Calculated properties

We ran PBE0-D3(BJ)/SMD//B3LYP-D4 on the aqueous cleavage of the Si-Ge bond of Si(OH)2-Ge on an edge of a ten-atom cage cut from silicon and capped with H, as on a (100) face, with Si elsewhere (a cluster model of SiGe) by HF2⁻ (3 further explicit waters, etchant at 1 mol/L, associative path) (remark: this method missed its lab check) and found that its ΔG of the reactant complex vs. separated reactants (25 °C) is 8.4 kJ/mol, its ΔG of TS1 for Si-F bond formation at 25 °C with respect to the separate reactants is 46.0 kJ/mol, its relative Gibbs energy of intermediate 1 (adduct, 25 °C, separated reactants = 0) is 25.0 kJ/mol, its G(TS2) − G(separated reactants) for the Si–Ge bond-breaking step at 25 °C is 30.1 kJ/mol, its second-intermediate free energy referenced to the free reactants (bond broken, entering group bonded to the centre, 25 °C) is 8.6 kJ/mol and its relative Gibbs energy of the third transition state (hydrogen transfer, 25 °C, separated reactants = 0) is 21.6 kJ/mol.
When the wet-etch step in which aqueous OH⁻ breaks the Ge-Si bond of the SiGe cluster model GeH2(SiH3)-SiH3 (no further explicit waters, etchant at 1 mol/L, direct path with no adduct) is calculated with DLPNO-CCSD(T)/CBS//B3LYP-D4 plus ωB97M-V/SMD solvation (remark: this method missed its lab check; with so few waters the separated reactants lie too high, so the etchant seems too reactive), the ΔG of the reactant complex vs. separated reactants (25 °C) is 16.6 kJ/mol, the ΔG(INT) relative to isolated reactants (bond cleaved, new group on central atom, T = 25 °C) is 60.0 kJ/mol, the Gibbs free energy of the second transition state (H transfer) relative to the separated reactants at 25 °C is 83.4 kJ/mol and the G_rel of the product complex (25 °C, reference: infinitely separated reactants) is 15.1 kJ/mol.